{"compound": "rhombohedral TiWN3", "space_group": "R-3, No. 148", "system": "spin polarisation off", "method": "r2SCAN meta-GGA", "density [g/cm³]": 8.50, "cohesive energy [eV/atom]": 6.32, "states at Fermi level [per eV per atom]": 0.509}
{"compound": "triclinic Nb2SiO7", "space_group": "P-1, No. 2", "method": "r2SCAN+rVV10", "density [g/cm³]": 4.27, "energy above competing phases [meV/atom]": 25, "cohesive energy [eV/atom]": 6.77}
{"compound": "orthorhombic KNaAg2(NO3)2F2", "space_group": "Imm2, No. 44", "method": "r2SCAN meta-GGA", "density [g/cm³]": 3.75, "energy above competing phases [meV/atom]": 57, "cohesive energy [eV/atom]": 3.59}
{"compound": "orthorhombic RuSb", "space_group": "Pnma, No. 62", "system": "spin polarisation off", "method": "r2SCAN+rVV10", "density [g/cm³]": 10.11, "cohesive energy [eV/atom]": 4.90, "states at Fermi level [per eV per atom]": 0.931}
{"compound": "NiPd2F6", "space_group": "P21/c", "method": "r2SCAN+U", "density [g/cm³]": 5.50, "energy above competing phases [meV/atom]": 13}
{"compound": "orthorhombic VPtSi", "space_group": "Pnma, No. 62", "method": "DFT-LDA", "density [g/cm³]": 11.21, "energy above competing phases [meV/atom]": 14, "states at Fermi level [per eV per atom]": 0.47}
{"compound": "tetragonal molybdenum dioxide", "expt.": "MoO2 (P21/c): density = 6.4 g/cm³ (283 K)", "method": "r2SCAN+U", "density [g/cm³]": 6.13, "energy above competing phases [meV/atom]": -94, "states at Fermi level [per eV per atom]": 0.10}
{"compound": "monoclinic YCoGaTe5", "space_group": "C2/m, No. 12", "method": "r2SCAN+rVV10", "density [g/cm³]": 6.07, "energy above competing phases [meV/atom]": 139, "cohesive energy [eV/atom]": 3.69}
{"compound": "trigonal AgBi2Te4", "space_group": "P3m1, No. 156", "method": "r2SCAN+rVV10", "density [g/cm³]": 7.82, "energy above competing phases [meV/atom]": 17, "cohesive energy [eV/atom]": 2.80, "states at Fermi level [per eV per atom]": 0.18}
{"compound": "monoclinic MgSc2TaS6", "space_group": "C2/m, No. 12", "method": "r2SCAN+rVV10", "density [g/cm³]": 4.01, "energy above competing phases [meV/atom]": 37, "cohesive energy [eV/atom]": 5.48, "states at Fermi level [per eV per atom]": 0.19}
{"compound": "monoclinic NbV2O6", "space_group": "P21, No. 4", "method": "r2SCAN+U", "density [g/cm³]": 5.06, "energy above competing phases [meV/atom]": 7}
{"compound": "ScSb3S6", "space_group": "Cmc21", "method": "r2SCAN meta-GGA", "density [g/cm³]": 4.04, "energy above competing phases [meV/atom]": 7, "cohesive energy [eV/atom]": 3.71}